Simulation summary

ZrNi₂Si₂ (space group I4/mmm, tetragonal) by DFT-r2SCAN => root-mean-square Fermi speed ⟨v_F²⟩^(1/2) 5.42 10⁵ m/s